Calculated properties

* Mg2Sn3O8 [C2/m], (100) surface, 14.8 Å film: PBEsol mean nearest-neighbour distance 2.016 Å, z_max − z_min of the slab's atomic positions 12.69 Å, smallest interatomic separation 1.890 Å
* zirconium triselenide [P2_1/m]: LDA density of states N(E) averaged over approximately E_F ± 0.2 eV 0.110 states/eV per atom
* WSiC2 [P6_3mc]: LAK density of states N(E) averaged over approximately E_F ± 0.4 eV 0.351 states/eV per atom
* In2ICl, ultrathin sheet: HSE06 (remark: doubtful: it includes the strain energy of another functional's geometry) enthalpy of mixing from the two-dimensional end members InI and InCl of the same structure type 31.63 meV/atom
* Pb3CdSn2TeSe5 [Cmmm]: r2SCAN (remark: doubtful: it includes the strain energy of another functional's geometry) ΔE_mix vs. Cmmm Pb3CdSn2Te6 and Cmmm Pb3CdSn2Se6 13.64 meV/atom
* K2Cd2O3 [P21/c]: PBEsol mean Cd–neighbor distance (4 nearest neighbors) 2.203 Å
* ZrTaN2 [P-6m2], neutral carbon in an interstitial position (C_i), 36 atoms per supercell: PBEsol density of states N(E) averaged over approximately E_F ± 0.4 eV 0.341 states/eV per atom
* Ti2CN [P4/mmm]: optB88-vdW (remark: doubtful: it includes the strain energy of another functional's geometry) formation energy from the elements -1.52 eV atom⁻¹